DFT results

* rock salt lithium chloride: PBE electron effective mass 0.47 electron masses
* Cl3FK4 (Pm-3m): LAK electron effective mass 0.48 electron masses
* 3C-silicon carbide (F-43m), uniaxially strained by +1% along [110]: revPBE+D3(BJ) (remark: doubtful: the result may have an error that comes from the set-up or the analysis) electron effective mass 0.30 electron masses; vs observed: unstrained SiC (zincblende, F-43m): electron mass 0.31 m_e
* NaO2Tl (R-3m), pressure: 3 GPa: LDA electron effective mass 0.22 electron masses
* magnesite (magnesium carbonate): PBEsol electron effective mass 1.18 electron masses
* C2GeSi (P-4m2): r²SCAN electron effective mass 0.30 electron masses
* KTaO3 (potassium tantalate) (Pm-3m), (001) biaxial strain, ε = -1.2%: r²SCAN electron effective mass 0.41 electron masses; vs observed: unstrained KTaO3 (perovskite, Pm-3m): electron mass 0.8 m_e (density-of-states, Seebeck coefficient)
* B3InN4 (P-43m), (001) biaxial strain, ε = +0.75%: GFN1-xTB (tight binding) (remark: doubtful) electron effective mass 0.65 electron masses
* AlGeHSr (P3m1), (0001) biaxial strain, ε = -1%: GLLB-SC electron effective mass 0.26 electron masses
* In2AlP3 (I-4m2): MS2 electron effective mass 0.14 electron masses
* InN2Sc (R3m): SCAN electron effective mass 0.22 electron masses
* zinc blende silver iodide: PBE electron effective mass 0.18 electron masses; vs observed: AgI (phase not stated): electron mass 0.53 m_e (weighted average over directions)